gallium zinc oxide (amorphous, 1 Ga per 2 Zn), O atom (bonded to 4 Zn; to 5 Zn without the defect; 2.81 Å from the defect) at an O vacancy (charge 0; the missing O was bonded to 1 Ga and 3 Zn; nearest metals Zn at 1.6 Å, Zn at 1.7 Å, Ga at 1.8 Å, Zn at 2.3 Å and Zn at 3.5 Å) by HSE06 on r2SCAN geometries (remark: such values missed their lab check; a learned potential made the glass) → C_Q(¹⁷O) 3.45 MHz
amorphous InGaZnO_x (In/Ga/Zn molar ratio 2/1/3), O atom (bonded to 2 Ga and 1 Zn; 2.61 Å from the defect) at an O vacancy holding one H (charge -1; as H on metal; the missing O was bonded to 2 In and 2 Zn; nearest metals In at 1.4 Å, In at 2.3 Å, Zn at 2.4 Å, Zn at 3.1 Å and Zn at 3.1 Å) by HSE06 on r2SCAN geometries (remark: such values missed their lab check; a learned potential made the glass; it may ionize in a larger cell; metals trap two of the electrons, and in HSE06 such forms are almost never as stable as charge +1) → C_Q(¹⁷O) 6.04 MHz
amorphous InGaZnO_x (In/Ga/Zn molar ratio 1/4/1), O atom (bonded to 2 Ga and 1 Zn; 3.26 Å from the defect) at interstitial H (charge +1; as a hydroxyl; nearest metals Ga at 2.4 Å, In at 2.7 Å, Ga at 3.0 Å, Zn at 3.1 Å and Ga at 3.4 Å) by LAK on r2SCAN geometries (remark: such values missed their lab check; a learned potential made the glass) → C_Q(¹⁷O) 4.41 MHz
gallium zinc oxide (amorphous, 1 Ga per 1 Zn), O atom (of a hydroxyl; neighbours Ga at 1.87 Å (which has 4 O), Zn at 2.04 Å (4 O); H at 0.967 Å; 0.97 Å from the defect) at an O vacancy holding two H (charge +2; as one H on metal and a hydroxyl; the missing O was bonded to 2 Ga and 1 Zn; nearest metals Zn at 1.7 Å, Ga at 1.8 Å, Ga at 3.0 Å, Ga at 3.1 Å and Ga at 3.6 Å) by r2SCAN meta-GGA (remark: such values missed their lab check; a learned potential made the glass; includes a lasting rearrangement of the glass; the sign means little, as η is near 1) → C_Q(¹⁷O) 7.10 MHz, η (EFG) 0.87
indium gallium oxide (amorphous, 1 In per 2 Ga), O atom (bonded to 3 Ga at 1.83 to 2.13 Å), defect-free, quenched sample 7 by r2SCAN meta-GGA (remark: such values missed their lab check; a learned potential made the glass) → C_Q(¹⁷O) 5.66 MHz, η (EFG) 0.61
amorphous In-Ga oxide (In:Ga = 1:5), O atom (bonded to 3 Ga at 1.84 to 2.25 Å), defect-free, quenched sample 6 by HSE06 on r2SCAN geometries (remark: such values missed their lab check; a learned potential made the glass) → C_Q(¹⁷O) 5.68 MHz
indium gallium oxide (amorphous, 1 In per 1 Ga), O atom (bonded to 2 In and 1 Ga at 1.83 to 2.18 Å), defect-free, quenched sample 7 by HSE06 on r2SCAN geometries (remark: such values missed their lab check; a learned potential made the glass) → C_Q(¹⁷O) 3.13 MHz
indium zinc oxide (amorphous, 1 In per 2 Zn), O atom (bonded to 1 In and 3 Zn at 1.97 to 2.15 Å), defect-free, quenched sample 5 by HSE06 on r2SCAN geometries (remark: such values missed their lab check; a learned potential made the glass) → C_Q(¹⁷O) 2.13 MHz